First-principles data

Task: estimate the PBEsol on HSE06 geometries result for a Mg–Mg defect pair (Mg(Al)–Mg(Al)) in wurtzite AlN (charge -1, spin 1/2, about Cs symmetry, nucleus: N with 3 Al at 1.84 to 1.87 Å and 1 Mg at 2.01 Å, 3.23 Å from the atom with the most spin, mean of 2 alike).
Answer: ¹⁴N isotropic hyperfine coupling constant 1.48 MHz, ¹⁴N anisotropic hyperfine constant b (A∥ = a + 2b) 2.85 MHz, ¹⁴N quadrupole coupling constant e²qQ/h -0.38 MHz and spin density integrated over the atom's Voronoi cell 0.057 electrons